Simulation summary

Si₂GeSn (P4̄m2, No. 115), neutral Ge antisite on the Si site, 32-atom cell, from the pure elements / PBEsol / defect formation energy -0.13 eV
Co₃Pd (Imm2, No. 44) / PBEsol / net moment 1.42 μB per atom
CrTiHfN₃ (Imm2, No. 44) / MACE-MPA-0 (machine-learned potential) / energy of formation -1.32 eV per atom
Si₃Ge₃N₈ (R3̄m, No. 166) / r2SCAN (remark: doubtful: it includes the strain energy of another functional's geometry) / energy of formation -0.49 eV per atom
NbSiC2 (P63mc), neutral Nb vacancy, 32-atom cell, from the pure elements / PBE / defect formation energy 3.37 eV
YScCl₆ (R3, No. 146), 2D sheet, 1 layer / HSE06 / calculated band gap 5.75 eV
Sn₃Ge₃C₂ (R3m, No. 160) / r2SCAN / calculated band gap 0.00 eV
3R-LaCuO₂ (112̄0) surface, 5.7 Å film / PBE / electron affinity 1.53 eV
CaGeSi (112̄0) surface (R3m, No. 160), 9.8 Å film / r2SCAN (remark: doubtful: the gap is so narrow that the bands may be crossed or inverted) / calculated band gap 0.10 eV
D019 MoRh₃, neutral Rh-site vacancy, 24-atom cell, Mo-rich / PET-MAD-S 1.6 (machine-learned potential) / defect formation energy 2.08 eV
GeSiN2O (P1), neutral Si-on-Ge antisite, 30-atom cell, from the pure elements / r2SCAN / defect formation energy -2.90 eV
Cu3AsS4 (Pmn21), Si substituting for As, 1 in 4 / MACE-MPA-0 (machine-learned potential) / substitution energy -1.88 eV